Computed values

## C1 N5 Ti6 (P-1), substitutional O on the N site (site 1 of 3), substituted fraction x = 1/10
PBEsol results
density of electronic states g(E) within roughly 0.4 eV on either side of the Fermi level: 0.392 states/eV per atom

## MgZn4S2O3 (Cm)
PBEsol results
K_0: 105 GPa

## villiaumite (NaF), substitutional Hg on the Na site, substituted fraction x = 1/16
r2SCAN results
remark: doubtful: it includes the strain energy of another functional's geometry
substitution energy: 5.03 eV

## m-HfO2, neutral O-site vacancy (3-fold site), 24-atom simulation cell
PBE results
mean outward relaxation of the nearest neighbours around the defect: -0.017 Å
largest displacement of a host atom: 0.069 Å

## Cu1 Pd3 (I4/mmm)
PBEsol results
a: 3.789 Å
c-axis length: 7.709 Å

## Ga2 N1 P1 (P3m1), (11-20) face, slab thickness = 7.0 Å
MACE-MPA-0 (machine-learned potential) results
γ_surf: 0.40 J m-2

## Nb2 S7 Se1 W2 (Pm)
PBE+D3(BJ) results
Nb–neighbour distance averaged over the 6 closest atoms: 2.470 Å

## Mg1 O3 Zn2 (I-4m2), neutral Mg-on-Zn antisite defect, referenced to the elemental phases, 30 atoms per supercell, biaxial ε_∥ = -2.4% in (001)
RPBE results
remark: doubtful: it includes the strain energy of another functional's geometry
E_f: -2.42 eV

## Al1 In3 Sb4 (P-43m)
MACE-MPA-0 (machine-learned potential) results
highest zone-center phonon frequency of the computed cell: 281.4 1/cm

## MoSSe (P-6m2), neutral Mo vacancy (next to 6 S), 24-atom cell, from the pure elements
LDA results
remark: doubtful: it includes the strain energy of another functional's geometry
E_f: 7.03 eV

## Ga5Al2As7 (Cm), Ge substituting for Ga (site 2 of 5), 1 in 15
PBEsol results
a: 6.999 Å
unit-cell edge length b: 4.044 Å
c-axis length: 23.06 Å
average nearest-neighbor distance at the 4-coordinate dopant site: 2.498 Å
lattice volume change on a per-atom basis: 0.851 %

## Ge2 N2 O1 (Cmc21), (010) face, slab thickness = 8.7 Å
PBEsol results
mean nearest-neighbour (NN) spacing: 1.787 Å
film thickness t from the outermost nuclear positions: 7.295 Å
shortest nearest-neighbor distance: 1.740 Å

## S1 Se1 Sn2 (Amm2), ultrathin sheet, thickness of 4 layers
LDA results
remark: doubtful
electron affinity χ: 4.14 eV

## NaLiH8N6C6O8 (P1)
PBE+D3(BJ) results
remark: doubtful
electron band mass: 4.49 m₀

## Ge1 Si1 (P1), neutral Ge-site vacancy (next to 1 Ge and 3 Si), germanium-rich, 36 atoms/cell
LDA results
remark: doubtful: it includes the strain energy of another functional's geometry
E_f: 3.02 eV

## LaYO3 (R32)
HSE06 results
theoretical largest gap near E_F: 5.360 eV
theoretical electronic gap between occupied and empty levels: 5.360 eV